Simulation summary

MgBeSi2P4 (space group I-4) by LAK (remark: doubtful: it includes the strain energy of another functional's geometry) → energy of formation -0.4 eV per atom